DFT results

Q: What does r²SCAN+rVV10 give for SnHgCuNaSe₄ (space group I-4)?
A: The calculated VBM–CBM gap is 0.23 eV.

Q: What does TASK give for NaLiLaYTe4 (space group P2/m)?
A: The calculated VBM–CBM gap is 2.28 eV.

Task: estimate the r²SCAN result for InPt₂Mg (space group I4/mmm) (+3% equibiaxial strain in (001), other strain components zero).
Answer: calculated VBM–CBM gap 0.00 eV

Task: estimate the HSE06 result for CaSr₃Se₈ (space group P2).
Answer: calculated VBM–CBM gap 1.45 eV

Q: What does LDA give for B₂AsP (space group Cm)?
A: The calculated VBM–CBM gap is 0.92 eV.

Task: estimate the r²SCAN result for Ni₃Co (space group R-3m) ((0001)-plane biaxial strain: +2.4%).
Answer: calculated VBM–CBM gap 0.00 eV

Task: estimate the HSE06 result for NaNiO2 (space group P21/c).
Answer: calculated VBM–CBM gap 2.05 eV

Q: What does HSE03 give for ZnPb₃Se₂Te₂ (space group R-3m) (cell parameters taken from Pb₃CdSe₂Te₂)?
A: The calculated VBM–CBM gap is 0.51 eV.